Q: What does DFT (r2SCAN) give for rhombohedral B5N2P2Sb [R3m] (remark: doubtful)?
A: The average DOS within approximately ±0.2 eV of the Fermi level is 0.137 states/eV per atom.

Task: estimate the OFR2 result for rhombohedral SrSn2Sb2 [R-3m] (at the lattice parameters of SrAl2Sb2).
Answer: average DOS within approximately ±0.2 eV of the Fermi level 0.321 states/eV per atom

Task: estimate the WC result for Cu3Au-type ZnPt3 (remark: doubtful).
Answer: average DOS within approximately ±0.2 eV of the Fermi level 0.922 states/eV per atom and average Fermi velocity 3.986 10⁵ m/s

Q: What does DFT (PBEsol) give for rhombohedral YZrSb2 [R-3m]?
A: The average DOS within approximately ±0.2 eV of the Fermi level is 0.529 states/eV per atom, the average Fermi velocity is 4.858 10⁵ m/s, the VRH shear modulus G is 41.08 GPa, the E_Hill is 105.6 GPa, the elastic tensor component C11 is 134.9 GPa and the elastic tensor component C12 is 42.42 GPa.

Task: estimate the rev-vdW-DF2 result for tetragonal MgCuAl [I4mm] (at the lattice parameters of MgZnAl).
Answer: average DOS within approximately ±0.2 eV of the Fermi level 0.361 states/eV per atom

Task: estimate the AM05+U result for tetragonal CdGdPtGe2 [I-4m2].
Answer: average DOS within approximately ±0.2 eV of the Fermi level 0.212 states/eV per atom, spin polarisation in the vicinity of the Fermi level -7.57 % and maximum local spin moment 6.925 Bohr magnetons

Task: estimate the MS-PBEl result for rhombohedral TiTaW2Mo4 [R-3m].
Answer: average DOS within approximately ±0.2 eV of the Fermi level 0.582 states/eV per atom

Q: What does hybrid DFT (HSE06) give for TiCu3Al4 [P4/mmm]?
A: The average DOS within approximately ±0.2 eV of the Fermi level is 0.331 states/eV per atom.

Task: estimate the DFT (PBEsol) result for Mg2Zn3Al [R-3m] (+0.8% biaxial strain in the (0001) plane).
Answer: average DOS within approximately ±0.2 eV of the Fermi level 0.325 states/eV per atom, strain energy per atom 0.845 meV atom⁻¹ and mean in-plane normal stress in the tension-positive convention 1.015 GPa

Task: estimate the SOGGA result for Au2CuSb2Sn [R3m].
Answer: average DOS within approximately ±0.2 eV of the Fermi level 0.340 states/eV per atom

Q: What does DFT (r2SCAN) give for monoclinic TiWC [Cm]?
A: The average DOS within approximately ±0.2 eV of the Fermi level is 0.367 states/eV per atom.

Task: estimate the hybrid DFT (HSE06) result for orthorhombic Y2HfIn2 [Immm].
Answer: average DOS within approximately ±0.2 eV of the Fermi level 0.895 states/eV per atom

Q: What does DFT (r2SCAN) give for orthorhombic Re3Ag [Cmmm]?
A: The average DOS within approximately ±0.2 eV of the Fermi level is 0.706 states/eV per atom and the average Fermi velocity is 5.825 10⁵ m/s.

Q: What does optB88-vdW give for B11 TiAg [P4/nmm] (+3.6% shear strain between [100] and [001])?
A: The average DOS within approximately ±0.2 eV of the Fermi level is 0.520 states/eV per atom, the average Fermi velocity is 3.583 10⁵ m/s, the strain energy per atom is 3.709 meV atom⁻¹ and the shear stress σ_s is 1.958 GPa.

Task: estimate the DFT (LDA) result for rhombohedral TiCrC2 [R3m].
Answer: average DOS within approximately ±0.2 eV of the Fermi level 0.079 states/eV per atom

Task: estimate the LAK result for SrCaN4 [C2].
Answer: average DOS within approximately ±0.2 eV of the Fermi level 0.435 states/eV per atom